| crystal | space group | method | remark | formation energy [eV/atom] | measured |
|---|---|---|---|---|---|
| Ta2RuPt | I4/mmm | MS0 | doubtful: it includes the strain energy of another functional's geometry | -0.6 | - |
| MgRu2Sn2 | P4/mbm, #127 | HSE06 | doubtful: it includes the strain energy of another functional's geometry | -0.3 | - |
| BaSrMg2Bi4 | I4mm, #107 | PBEsol | - | -0.6 | - |
| Co3Ni2Cu3 | R3m, #160 | PBEsol | - | 0.1 | - |
| Cs2TaBr2Cl2I2 | Fmmm | PBEsol | - | -1.5 | - |
| Si4SeS | P-1, #2 | r²SCAN | doubtful: it includes the strain energy of another functional's geometry | -0.2 | - |
| CsRbCd2OSe2 | P-1, #2 | r²SCAN | - | -1.2 | - |
| monoclinic Cu2SiS3 | Cc, #9 | PBEsol+D3(BJ) | doubtful: it includes the strain energy of another functional's geometry | -0.5 | - |
| Ga8N3P3Sb2 | Cm, #8 | LDA | doubtful: it includes the strain energy of another functional's geometry | -0.2 | - |
| CdN6 | C2 | PET-OMAD-S (machine-learned potential) | - | 0.4 | CdN6 (Pbca): formation enthalpy 107.8 kcal/mol, or 0.6678 eV/atom (298 K) |
| Mg2IrAl3 | P63/mmc, #194 | OFR2 | doubtful: it includes the strain energy of another functional's geometry | -0.4 | - |
| Sc4Co2Au | R-3m | r²SCAN+rVV10 | - | -0.3 | - |
| Ag4SiGeTe6 | Cm, #8 | PET-OMat-S (machine-learned potential) | - | -0.1 | - |
| SrYAuSe3 | Cmcm, #63 | r²SCAN+D3(BJ) | - | -1.7 | - |
| Ti6CrIr5 | Cmmm, #65 | r²SCAN | - | -0.8 | - |
| MgBeSnPbAs4 | I-4 | PBEsol | - | -0.1 | - |
| TaSnPtS6 | Cm | SOGGA | doubtful: it includes the strain energy of another functional's geometry | -0.6 | - |
| Fe2Ni10AsP | I4/mmm, #139 | PBEsol | - | -0.2 | - |
| BiTaO4 | P-1 | SevenNet-l3i5+D3(BJ) (machine-learned potential) | - | -2.3 | - |
| NaMg2AlSeS3 | Cm, #8 | MACE-MPA-0 (machine-learned potential) | - | -1.3 | - |
| BaV2O6 | C222 | r²SCAN | - | -2.9 | formation enthalpy -2282 kJ/mol (298 K) |
| K3Ag3As2 | R-3m | r²SCAN | - | -0.4 | - |
| YScN2 | I41/amd | PBEsol | - | -1.9 | - |
| Al3GaSe6 | Cm, #8 | r²SCAN | - | -0.9 | - |